Simulation summary

Calculations on tetragonal strontium carbide (No. 139) (+1.2% biaxial strain in the (110) plane) with SevenNet-l3i5 (machine-learned potential) yield a strain energy of 2.241 meV per atom and an average in-plane stress (tensile positive) of 1.504 GPa.

With r2SCAN+D3(BJ)+SOC, we obtain for brownmillerite Sr2In2O5 (-1.6% uniaxial strain along [100]) a strain energy of 1.306 meV per atom and a uniaxial stress (+ tensile, − compressive) of -1.687 GPa.